First-principles data

We ran PET-MAD-S 1.6 (machine-learned potential) on ordered K0.75Na0.25Au2 [P3m1, no. 156] and found that its bulk modulus K is 63 GPa. When the rubidium silver indium bromide Rb2AgInBr6 [Fm-3m, no. 225] is calculated with MACE-MPA-0 (machine-learned potential) (remark: doubtful: the cell is unstable against strain in DFT), the bulk modulus K is 21 GPa. We ran PET-MAD-S 1.6 (machine-learned potential) on SrCaCd4Sb4 [P-3m1] and found that its bulk modulus K is 41 GPa. When TaVRu2 [P4/mmm] is calculated with PET-MAD-S 1.6 (machine-learned potential), the bulk modulus K is 201 GPa. When ordered AlTa0.5Nb0.5O4 [Cm, no. 8] is calculated with MACE-MPA-0+D3(BJ) (machine-learned potential), the bulk modulus K is 173 GPa. We ran GGA-PBEsol on rocksalt tin telluride [Fm-3m, no. 225] and found that its bulk modulus K is 48 GPa. In experiments on SnTe (Fm-3m), the bulk modulus is 43.5 GPa (cubic, 300 K). We ran PET-OMat-S (machine-learned potential) on the hafnium zirconium nitride HfZr5N6 [C2/m, no. 12] and found that its bulk modulus K is 238 GPa. When SnZr2SrBa2O9 [Cmmm, no. 65] is calculated with rigid-ion Morse (force field), the bulk modulus K is 171 GPa.